compound, space group, system, functional, remark, result
AlAs, -, "defect pair of a substitutional tellurium impurity at the arsenic site and a substitutional carbon impurity at the arsenic site, q = 0, point group Cs", DFT (r2SCAN), further local modes may be missing, average distance between the defect C and its 4 neighbouring Al atoms in a supercell of 64 lattice sites sampled at a single k-point 2.022 angstrom; total spin magnetic moment 0 μ_B
non-crystalline Ga₂O₃, -, "Ga atom (bonded to 5 O at 1.91 to 2.03 Å), quenched sample no. 6, free of defects", DFT (r2SCAN), such values missed their lab check; a learned potential made the glass, ⁷¹Ga C_Q 16.2 MHz; quadrupolar asymmetry parameter ηQ 0.69
amorphous Ga-Zn oxide (Ga:Zn = 1:1), -, "Zn atom (neighbours O at 1.93, 1.99 and 2.06 Å; nearest metal Ga at 2.86 Å; 2.28 Å from the defect) with the most spin in its sphere at an O vacancy holding one H (charge 0; as H on metal; the missing O was bonded to 2 Ga and 1 Zn; nearest metals Ga at 1.7 Å, Ga at 1.9 Å, Zn at 2.3 Å, Zn at 3.0 Å and Zn at 3.3 Å)", LAK on r2SCAN geometries, a learned potential made the glass; it may ionize in a larger cell; this form is never the stable one in HSE06, integrated s spin density within the atom's PAW sphere 0.079 electrons; p-projected spin density integrated over the atomic PAW sphere 0.056 electrons; d-projected spin population within the atomic PAW sphere 0.003 electrons
anatase TiO2 with 1 Bi for Ti and 1 F for O in 16 formula units, -, "lowest arrangement found, stress-free, space group Pm, the ideal anatase cell's axes a ≤ b, single domain at 0 K and fixed strain", DFT-PBEsol, "the same calculation in r2SCAN+rVV10 missed its lab check; functionals give different space groups; the cell is polar, so this may be a frozen ferroelectric's response", mean zero-frequency dielectric permittivity ε(0) 47.9; zero-frequency relative permittivity along a 60.9; static εr along b 54.5; static dielectric tensor component εcc 28.2
zinc-blende GeSi, F-43m, "Co on Ge's site, ordered model, neutral, 1 unpaired electron", DFT-PBEsol, "rough, as its electronic state depends on the k-points", shortest Co–Si interatomic distance 2.21 angstrom; spring constant for stretching between cobalt and the closest silicon atom 8.8 eV/Å²; distance from Co to each of its 2nd to 4th closest Si neighbours 2.22 angstrom; Co–Si stretching force constant for the 2nd to 4th nearest Si atoms 7.9 eV/Å²
ferroelectric orthorhombic HfO₂, -, "defect pair of a substitutional scandium impurity at the hafnium site and a substitutional fluorine impurity at the oxygen site, -1 charge state, spin-1/2, at the O site with 3 Hf neighbors at an average distance of 2.10 Å, near-C1 symmetry", DD-PBE0 on HSE06 geometries, this charge is never the stable one; the electron may be partly the host's own, net unpaired spin on all fluorine atoms combined 0.08 electrons; net unpaired spin on all hafnium atoms combined 0.61 electrons; net unpaired spin on all oxygen atoms combined 0.31 electrons; net unpaired spin on all scandium atoms combined 0.01 electrons
tin at the coincidence-lattice interface of rhodium (111) with the titanium-terminated (111) face of TiN, -, "1 solute per 1.00 nm², 16:13 surface unit cell match, twist angle 13.9°, TiN strain -0.4% and -0.4%", DFT (r2SCAN), "not checked against measurements; an idealized interface, with no sites tried inside the TiN; the conductor would break within itself first", "E_seg^FS, solute from a bulk substitutional site in Rh to the Rh fracture surface (negative = binding) -1.44 eV"
amorphous phase of In-Ga-Zn-O with 1:2:1 cation stoichiometry, -, "Ga atom (bonded to 4 O; 3.69 Å from the defect) at an O vacancy (charge 0; the missing O was bonded to 1 In, 1 Ga and 1 Zn; nearest metals Ga at 1.7 Å, In at 1.8 Å, Zn at 1.9 Å, Ga at 3.7 Å and In at 4.0 Å)", LAK on r2SCAN geometries, such values missed their lab check; a learned potential made the glass, ⁷¹Ga C_Q 15.3 MHz
SiO2 on the polar faces of GaN, -, Ga atom (bonded to 3 N at 1.87 to 1.89 Å; 3.1 Å from the defect's centre; 1.1 Å into the GaN from the interface at the Ga face (0001) of GaN) at an O vacancy with added F (charge +1; 1.0 Å into the amorphous SiO2 from the interface at the Ga face (0001) of GaN) in a stack, r2SCAN ΔSCF on HSE06 geometries, atoms' shifts narrowly missed their lab check; one small model of the interface, Ga 2p chemical shift relative to the same atom in the absence of the defect 0.72 eV
single zinc atom on the (0001) face of ruthenium, -, -, r2SCAN+rVV10, this method missed its lab check on metal adatoms; the program warned about an electronic state, adatom binding energy relative to the free atom (negative = bound) -2.072 eV
GaN, -, "defect pair of a substitutional lithium impurity at the gallium site and a substitutional aluminum impurity at the gallium site, charge 0, spin 1, about C1 symmetry, nucleus: N with 3 Ga at 1.89 to 1.91 Å and 1 Li at 1.92 Å, 3.4 Å from the atom with the most spin", hybrid DFT (HSE06), -, p-projected spin magnetization within the atom's PAW sphere 0.046 electrons
polar orthorhombic ZrO₂ (space group 29) with cation-site Tb at 12.5% and compensating O vacancies on 3.12% of the O sublattice, -, "at zero stress, single quasirandom Zr₂₈Tb₄O₆₂ supercell without domain walls, tensor axes: 1 long axis, 3 along P (P = 0 in fluorite)", DFT (r2SCAN), not checked against measurements; a more distorted form of the stress-free polar phase is lower, "33 component of the piezoelectric strain tensor d -1.4 pm/V; 31 component of the piezoelectric strain tensor d -0.2 pm/V; 32 component of the piezoelectric strain tensor d -2.7 pm/V; 15 component of the piezoelectric strain tensor d -0.3 pm/V; 24 component of the piezoelectric strain tensor d 11.6 pm/V; d33,f of a substrate-clamped film along the c axis -2.42 pm/V"